[r²SCAN+rVV10] Y8BiAs3Te4 in R-3m: EF-referenced center of mass of the occupied Te 5p partial DOS = -4.18 eV
[r²SCAN] Mg2MnAl3 in Cmcm: largest on-site spin moment (sphere-integrated) = 3.10 μB